First-principles data

1. Zn4S2SeTe (space group P3m1), P3m1 order with 30% unlike pairs: DFT (PBEsol) total energy with respect to the P3m1 configuration with 20% unlike-atom pairs 0.021 meV/atom